Simulation summary

LiCoUS3 (P21/m) / r²SCAN / hole effective mass along the b axis: 2.0 m_0 / hole effective mass along the a axis: 41 m_0